Computed values

When a regular Si-Si bond with added 2 H near the interface of SiO2 on Si0.75Ge0.25(001) strained to Si (1.5 Å into the Si0.75Ge0.25 from interface 1) is calculated with DFT-HSE06 (remark: one site in one model; includes a wider rearrangement of the stack; its depth differs with its charge; not checked against measurements), the binding energy (positive if bound) relative to 2 separate atoms of interstitial H 8.3 Å into the Si0.75Ge0.25 (Fermi level at the VBM of Si0.75Ge0.25) is 1.58 eV, the binding energy (positive if bound) relative to 2 separate atoms of interstitial H 8.3 Å into the Si0.75Ge0.25 (Fermi level at mid-gap of Si0.75Ge0.25) is 2.49 eV and the binding energy (positive if bound) relative to 2 separate atoms of interstitial H 8.3 Å into the Si0.75Ge0.25 (Fermi level at the CBM of Si0.75Ge0.25) is 1.57 eV.